First-principles data

Hf₂TiTe₆ (C2/m), biaxially strained by +1% in the (100) plane by r²SCAN+D3(BJ) => density of states within about 0.2 eV of the Fermi level 0.260 states/eV per atom, energy relative to the unstrained cell 0.786 meV/atom, mean in-plane stress, positive in tension 0.444 GPa
Pd5PbAs (P4/mmm) by DFT-PBEsol => density of states within about 0.2 eV of the Fermi level 0.453 states/eV per atom
Ir3Pd (Pmmn), on the lattice of Co3Pd by AM05 => density of states within about 0.2 eV of the Fermi level 1.134 states/eV per atom
3R-TaSe₂, at p = 6 GPa by rev-vdW-DF2 => density of states within about 0.2 eV of the Fermi level 0.776 states/eV per atom, mean Fermi velocity 2.897 10⁵ m/s